Mo<sub>3</sub>RbSe<sub>3</sub> (space group P6<sub>3</sub>/m) by r²SCAN+D3(BJ)-ATM → atomic volume 23.9 Å^3/atom
Al<sub>2</sub>HfSc<sub>4</sub> (space group R-3m) by r²SCAN+SOC → atomic volume 21.4 Å^3/atom